First-principles data

When SnSi$_{11}$ [R3] (in the GeSi$_{11}$ lattice) is calculated with DFT-LDA, the compression modulus is 105 GPa.